Calculated properties

Compound & Space group & measured & Method & Net moment [μB/atom] \\
\hline
orthorhombic Cr$_{2}$CN & Pmm2 & - & r2SCAN & 0.00 \\
Fe5Si3 & Cmmm & Fe5Si3 (D8_8 (Mn5Si3 type), P63/mcm): saturation moment per atom 0.606 μB (0 K) & r2SCAN & 0.00 \\
tetragonal CaScP & I4/mmm & - & r2SCAN & 0.23 \\
rhombohedral Ti$_{2}$VMo$_{2}$ & R$\bar{3}$m & - & r2SCAN & 0.12 \\
hexagonal Zr$_{6}$FeAu$_{2}$ & P$\bar{6}$2m & - & r2SCAN & 0.01 \\
Zr4NiCuP2 & Pm & - & r2SCAN & 0.07 \\
Hf3Co2Zn3 & P-62m & - & r2SCAN & 0.00 \\
orthorhombic Tl$_{2}$BaUCl$_{8}$ & Pmmm & - & r2SCAN+rVV10 & 0.17 \\
hexagonal ScCu$_{2}$Zn$_{9}$ & P6/mmm & - & r2SCAN & 0.02 \\
rhombohedral Ti$_{3}$Fe$_{8}$Ga & R3m & - & r2SCAN & 1.20 \\
orthorhombic VIr$_{2}$Pt & Ama2 & - & r2SCAN & 0.00 \\
rhombohedral Li$_{2}$AgVCl$_{6}$ & R3 & - & r2SCAN+U & 0.20 \\
orthorhombic MgCoNi$_{14}$ & Amm2 & - & r2SCAN & 0.69 \\
La2BiNiO6 & P21/c & - & r2SCAN+U & 0.10 \\
monoclinic Na$_{2}$Ag$_{2}$PuSe$_{4}$ & C2/m & - & r2SCAN & 0.00 \\
CrSnF4 & I41md & - & r2SCAN+U & 0.67 \\
orthorhombic Y$_{2}$MnCo & Amm2 & - & r2SCAN & 0.00 \\
orthorhombic CaMnB$_{4}$ & Pbam & - & r2SCAN & 0.00 \\
monoclinic K$_{8}$O$_{4}$Br & C2/m & - & r2SCAN+rVV10 & 0.08 \\
tetragonal K$_{2}$NiBr$_{5}$ & P4/mmm & - & r2SCAN+U+rVV10 & 0.00 \\
monoclinic MnInIBr$_{4}$ & C2/m & - & r2SCAN+U+rVV10 & 0.00 \\
orthorhombic Fe$_{8}$RhS$_{8}$ & Fmmm & - & r2SCAN & 0.00 \\
CrK2RbO4 & Fmm2 & - & r2SCAN+U & 0.00 \\
Nb3WSe2S6 & Imm2 & - & r2SCAN+rVV10 & 0.16 \\